First-principles data

| Compound | System | Functional | Remark | Result |
|---|---|---|---|---|
| CH3 adsorbed on Mo(110) | - | RPBE//rev-vdW-DF2 | the same calculation in rev-vdW-DF2 missed its lab check | adsorption energy ΔE_ads (exothermic negative) -2.04 eV; formation energy referenced to gas-phase CH4 and H2 0.33 eV |
| Hf(OiPr)4 adsorbed on amorphous HfO2 with 6.7 OH per nm² | non-dissociative adsorption, θ = 0.42 nm⁻² | RPBE-D3//r2SCAN+rVV10 | not checked against measurements; one small patch, and a learned potential made the glass; counts from the monomer, though the vapour can be largely dimers | adsorbate binding energy E_b (more negative = stronger binding) -2.62 eV |
| Co(CO)3(NO) on unpassivated, bare Ru(0001) | non-dissociative adsorption, θ = 0.99 nm⁻² | r2SCAN+rVV10 | this method missed its lab check; partly dissociated, with a bond stretched by over 18% | adsorbate binding energy E_b (more negative = stronger binding) -4.17 eV |
| AlEt3 adsorbed on Si(111), with one CH3 on each top Si atom | non-dissociative adsorption, θ = 0.87 nm⁻² | ωB97M-V//r2SCAN+rVV10 | not checked against measurements; counts from the monomer, though the vapour can be largely dimers | adsorbate binding energy E_b (more negative = stronger binding) -0.69 eV |
| H2Se on NH-covered TiN(111) (θ = 1 ML NH, next-layer N sites) | non-dissociative adsorption, θ = 1.08 nm⁻² | r2SCAN+rVV10 | not checked against measurements; an idealized termination | adsorbate binding energy E_b (more negative = stronger binding) -0.26 eV |
| adsorbed AlF2I on Al-terminated Al3Ti(110) | - | rev-vdW-DF2 | this method missed its lab check | adsorption energy ΔE_ads (exothermic negative) -2.28 eV; formation energy relative to Al(s), HF(g), HI(g) and H2(g) -5.66 eV |
| SiH3Cl adsorbed on Si-terminated tetragonal MoSi2(112) precovered with 16.9 Si per nm² | 1.24 nm² cell | rev-vdW-DF2 | this method missed its lab check on clean surfaces; the surface itself rearranges; the layer rearranges into a lower form than its reference; the layer has a lower arrangement that the search missed | adsorption energy ΔE_ads (exothermic negative) -0.38 eV; coverage-induced change in adsorption energy from the clean surface (positive if weaker) -0.04 eV |
| H2O adsorbed on Sc/Si-terminated ScSi(010) (axes c < a < b) | - | rev-vdW-DF2 | this method missed its lab check | adsorption energy ΔE_ads (exothermic negative) -0.85 eV |
| adsorbed SiH3OH on Si-terminated tetragonal WSi2(112) | - | r2SCAN+rVV10//rev-vdW-DF2 | the same calculation in rev-vdW-DF2 missed its lab check | adsorption energy ΔE_ads (exothermic negative) -0.72 eV; ΔE_f (vs. H2O(g), SiH4(g), H2(g)) -1.40 eV |
| SiCl2 on fluorinated α-Al2O3(0001) with 15.3 bridging F/nm² | non-dissociative adsorption, θ = 0.73 nm⁻² | r2SCAN+rVV10 | not checked against measurements | adsorbate binding energy E_b (more negative = stronger binding) -0.29 eV |
| SiHCl3 on (2×1) Si0.5Ge0.5(100) with the dimer dangling bonds saturated by hydrogen, one H per dimer atom | non-dissociative adsorption, θ = 0.82 nm⁻² | HSE06-D3//r2SCAN+rVV10 | not checked against measurements; one random arrangement of the alloy | adsorbate binding energy E_b (more negative = stronger binding) -0.48 eV |
| W(NtBu)2(NMe2)2 adsorbed on amorphous SiO2 with 4.1 Si-CH3 per nm² | non-dissociative adsorption, θ = 0.34 nm⁻² | rev-vdW-DF2//r2SCAN+rVV10 | not checked against measurements; one small patch, and a learned potential made the glass | adsorbate binding energy E_b (more negative = stronger binding) -0.79 eV |
| EtSH adsorbed on bare hexagonal La2O3(0001) | non-dissociative adsorption, θ = 0.83 nm⁻² | HSE06-D3//r2SCAN+rVV10 | not checked against measurements; at best metastable, as a reacted form is lower in r2SCAN+rVV10 | adsorbate binding energy E_b (more negative = stronger binding) -0.76 eV |
| EtOH adsorbed on bare NiSi(010), in the setting Pnma, whose b is the shortest axis | non-dissociative adsorption, θ = 0.89 nm⁻² | vdW-DF2 | not checked against measurements; the thin slab distorts; the surface is metastable, as it has a lower form | adsorbate binding energy E_b (more negative = stronger binding) -0.62 eV |
| CHCOH on the (0001) surface of cobalt | - | RPBE//rev-vdW-DF2 | the same calculation in rev-vdW-DF2 missed its lab check | adsorption energy ΔE_ads (exothermic negative) -2.35 eV; ΔE_f (vs. CH4(g), H2O(g), H2(g)) 3.29 eV |
| Al(CH3)Cl2 on the (111) surface of nickel | - | optB88-vdW//rev-vdW-DF2 | the same calculation in rev-vdW-DF2 missed its lab check; a bond is so stretched that an adsorbate may be little more than its pieces; some starts fell apart, so it may be short-lived | adsorption energy ΔE_ads (exothermic negative) -1.77 eV; formation energy relative to Al(s), CH4(g), HCl(g) and H2(g) -3.55 eV |
| EtCOOH adsorbed on bare β-Mo2N(001) | non-dissociative adsorption, θ = 0.69 nm⁻² | r2SCAN+rVV10 | this method missed its lab check; the surface is metastable, as it has a lower form | adsorbate binding energy E_b (more negative = stronger binding) -1.96 eV |
| atomic O adsorbed on amorphous Si3N4 with 4.3 NH2 and 4.3 NH per nm² | coverage of 0.86 nm⁻² | HSE06-D3//r2SCAN+rVV10 | not checked against measurements; one small patch, and a learned potential made the glass; the surface is metastable, as it has a lower form; a bond of the surface opens | adsorbate binding energy E_b (more negative = stronger binding) -3.33 eV; adsorption energy referenced to half a gas-phase O2 molecule -0.62 eV |
| (1,5-cyclooctadiene)(ethylcyclopentadienyl)iridium adsorbed on Ir(111), with a quarter layer of O in fcc hollows (2×2) | non-dissociative adsorption, θ = 0.98 nm⁻² | vdW-DF2 | not checked against measurements | adsorbate binding energy E_b (more negative = stronger binding) -1.00 eV |
| AlH3(N(CH3)3) adsorbed on Al/Sc-terminated Al3Sc(111) precovered with 16.4 Al per nm² | surface cell area 1.16 nm² | optB88-vdW//rev-vdW-DF2 | the same calculation in rev-vdW-DF2 missed its lab check on clean surfaces; the surface itself rearranges | adsorption energy ΔE_ads (exothermic negative) -1.31 eV |
| MgCp2 adsorbed on bare rutile TiO2(110) | non-dissociative adsorption, θ = 0.87 nm⁻² | rev-vdW-DF2//r2SCAN+rVV10 | not checked against measurements; partly dissociated, with a bond stretched by over 18%; depends on the slab's thickness | adsorbate binding energy E_b (more negative = stronger binding) -1.54 eV |
| AlMe2Cl adsorbed on bare bixbyite In2O3(111) | non-dissociative adsorption, θ = 0.56 nm⁻² | RPA@PBEsol//r2SCAN+rVV10 | not checked against measurements; counts from the monomer, though the vapour can be largely dimers | adsorbate binding energy E_b (more negative = stronger binding) -2.77 eV |
| SF6 adsorbed on fluorinated β-Ga2O3(010), with 2.9 terminal F and 8.7 bridging F per nm² | coverage 0.73 per nm², intact | HSE06-D3//r2SCAN+rVV10 | not checked against measurements; the surface is metastable, as it has a lower form | adsorbate binding energy E_b (more negative = stronger binding) -0.32 eV |
| HCl on Cl/Rh(111) at an Cl precoverage of 7.0 atoms/nm² | surface cell area 1.01 nm² | rev-vdW-DF2 | this method missed its lab check on clean surfaces | adsorption energy ΔE_ads (exothermic negative) -0.23 eV |